DFT results

We ran HSE06 on r²SCAN geometries on Si-doped InAs (F-43m, 6.6×10²⁰ cm⁻³, 3.7% of In sites substituted) (neutral dopants in a periodic supercell, lattice constants fixed at the undoped r2SCAN+rVV10 values, without SOC) (remark: this method missed its lab check) and found that its calculated ΔE$_{g}$ on doping (host-like band edges) is -0.159 eV.

When Ge (Fd-3m) with Bi on 3.12% of the Ge sites (1.4×10²¹ cm⁻³) (periodic array of neutral dopants, at the undoped r2SCAN lattice, no spin-orbit coupling, conduction band edge taken at L) is calculated with HSE06 on r²SCAN geometries (remark: this method missed its lab check; the band edge that is followed isn't the host's outermost in this method), the calculated ΔE$_{g}$ on doping (host-like band edges) is -0.073 eV.

When heavily arsenic-doped 4H-SiC (P6_3mc) with 0.781% silicon-site substitution (3.8×10²⁰ cm⁻³) (charge-neutral periodic doping, quasicubic site bonded to 4 carbon atoms, cell fixed to the undoped r2SCAN lattice, dopant site symmetry 3m, no spin-orbit interaction) is calculated with DFT-r2SCAN (remark: the same calculation in HSE06 missed its lab check; another form is close in energy, and other methods may prefer it), the calculated ΔE$_{g}$ on doping (host-like band edges) is -0.021 eV.

When R3m-phase InGaZnO$_{4}$ doped on the Ga site at Nb/(Nb + Ga) = 25 at.% (3.1×10²¹ Nb atoms/cm³) (host crystal with unmixed Ga and Zn layers at its undoped r2SCAN lattice constants, regularly spaced neutral dopants on sites with mirror symmetry only, without spin-orbit effects) is calculated with DFT-r2SCAN (remark: the same calculation in HSE06 missed its lab check; another form is close in energy, and other methods may prefer it; dopant states pin the Fermi level, so the carrier count is an estimate), the calculated ΔE$_{g}$ on doping (host-like band edges) is 0.193 eV.

We ran DFT-r2SCAN on C2/m β-Ga$_{2}$O$_{3}$ with 1.67% Hf substitution on the Ga sublattice (6.3×10²⁰ dopants/cm³) (neutral dopants periodically arranged on sites with 6-fold oxygen coordination, undoped lattice constants from r2SCAN, SOC omitted) (remark: the same calculation in HSE06 missed its lab check) and found that its calculated ΔE$_{g}$ on doping (host-like band edges) is 0.043 eV.

We ran DFT-r2SCAN on ZnO (space group P63mc) with 1.39% Se occupancy of the O sites (5.9×10²⁰ Se atoms per cm³) (periodically repeated neutral dopants, lattice constants fixed at the undoped r2SCAN values, no SOC) (remark: the same calculation in HSE06 missed its lab check; other states lie between the host-like edges) and found that its calculated ΔE$_{g}$ on doping (host-like band edges) is 0.010 eV.

When 2H-MoSe2 (P63/mmc) with V on 3.12% of the Mo sites (5.0×10²⁰ cm⁻³) (bulk layered crystal, periodic array of neutral dopants, at the undoped r2SCAN+rVV10 lattice, no spin-orbit coupling) is calculated with LAK on r²SCAN+rVV10 geometries (remark: the same calculation in HSE06 missed its lab check), the calculated ΔE$_{g}$ on doping (host-like band edges) is -0.040 eV.

We ran TASK on r²SCAN geometries on β-Ga2O3 (C2/m) with La on 8.33% of the Ga sites (3.2×10²¹ cm⁻³) (periodic array of neutral dopants, site beside 6 O, at the undoped r2SCAN lattice, no spin-orbit coupling) (remark: the same calculation in HSE06 missed its lab check; other states lie between the host-like edges) and found that its calculated ΔE$_{g}$ on doping (host-like band edges) is 0.353 eV.

When c-Ge (Fd-3m) at a substitutional P doping level of 2.0×10²⁰ cm⁻³ (atomic fraction 0.463%) (neutral dopants arranged periodically, fixed undoped r2SCAN cell, without spin-orbit interaction, E$_{c}$ evaluated at L) is calculated with TASK on r²SCAN geometries (remark: the same calculation in HSE06 missed its lab check; the band edge that is followed isn't the host's outermost in this method), the calculated ΔE$_{g}$ on doping (host-like band edges) is -0.019 eV.

We ran HSE06 on r²SCAN geometries on c-Si (Fd-3m) at a substitutional Sn doping level of 7.7×10²⁰ cm⁻³ (atomic fraction 1.56%) (periodically repeated neutral dopants, lattice constants fixed at the undoped r2SCAN values, no SOC) (remark: this method missed its lab check) and found that its calculated ΔE$_{g}$ on doping (host-like band edges) is -0.041 eV.

We ran TASK on r²SCAN geometries on B-doped SiGe (F-43m, 7.3×10²⁰ cm⁻³, 3.12% of Ge sites substituted) (neutral dopants arranged periodically in an ordered alloy, fixed undoped r2SCAN cell, without spin-orbit interaction) (remark: the same calculation in HSE06 missed its lab check) and found that its calculated ΔE$_{g}$ on doping (host-like band edges) is -0.026 eV.

We ran LAK on r²SCAN geometries on Sb-doped SiGe (F-43m, 3.7×10²⁰ cm⁻³, 1.56% of Si sites substituted) (neutral dopants arranged periodically in an ordered alloy, fixed undoped r2SCAN cell, without spin-orbit interaction) (remark: the same calculation in HSE06 missed its lab check) and found that its calculated ΔE$_{g}$ on doping (host-like band edges) is -0.013 eV.